DFT results

Task: estimate the DFT-HSE06 result for interstitial La (La_i) in anatase titanium(IV) oxide (space group No. 141) (at the global minimum of its migration energy profile) (remark: a rival form or path lies close; not checked against measurements).
Answer: lowest principal value of the elastic dipole (positive if it expands the crystal) (charge +3, Fermi level at the valence band top) 42.8 eV, middle principal value of the elastic dipole (positive if it expands the crystal) (charge +3, Fermi level at the valence band top) 55.2 eV and highest principal value of the elastic dipole (positive if it expands the crystal) (charge +3, Fermi level at the valence band top) 58.3 eV